First-principles data

## hydroxylated monoclinic HfO2(001), with 7.6 bridging OH per nm², then modified (OH replaced by F: 5.7 per nm²), recoil ejection of Hf from the surface, outward normal kick, Hf site with 4 Hf-O and 2 Hf-F bonds to the surface, 1.16 Å down from the uppermost atom, 1.06 nm² surface cell at 0 K
r²SCAN molecular dynamics results
remark: not checked against measurements; may be off, as the trajectory didn't conserve energy well
estimated outward kinetic energy E_k retained by HfF₂O after ejection by a recoil of 21.52 eV: 3.46 eV